Calculated properties

formula	space group	case	theory	result
Nb$_7$C$_3$N$_4$	P$\bar{6}$m2, No. 187	B-on-C substitution (site 2 of 2), B doping level: 16.7%	DFT-r2SCAN	density of states within about 0.4 eV of the Fermi level 0.450 states/eV per atom
K$_2$NbCl$_6$	P$\bar{3}$m1, No. 164	-	rVV10	density of states within about 0.4 eV of the Fermi level 0.746 states/eV per atom
Ta$_3$Nb$_4$CN$_6$	I4mm, No. 107	O-on-N substitution (site 3 of 6), O doping level: 8.33%	DFT-PBEsol	density of states within about 0.4 eV of the Fermi level 0.396 states/eV per atom
Pt5S3Se5Te2	P3m1	-	r²SCAN+D3(BJ)	density of states within about 0.4 eV of the Fermi level 0.226 states/eV per atom
Cu2ZnO4	R3m	neutral O vacancy (site 2 of 4), 28-atom cell	DFT (LDA)	density of states within about 0.4 eV of the Fermi level 0.612 states/eV per atom
Hf$_4$Ti$_2$CN$_5$	P3m1, No. 156	neutral N vacancy defect (site 1 of 5), supercell of 48 atoms	DFT-PBEsol	density of states within about 0.4 eV of the Fermi level 0.321 states/eV per atom
MnZnSnSe$_4$	Imma, No. 74	Al-on-Zn substitution, 1 out of 4	DFT-r2SCAN	density of states within about 0.4 eV of the Fermi level 0.213 states/eV per atom; spin polarisation near the Fermi level 24.31 %; net spin moment of the cell 19.3 μB; largest spin moment on one atom 4.467 μB
Zr$_2$InAl	I$\bar{4}$m2, No. 119	Cd-on-In substitution, Cd doping level: 11.1%	DFT-r2SCAN	density of states within about 0.4 eV of the Fermi level 0.616 states/eV per atom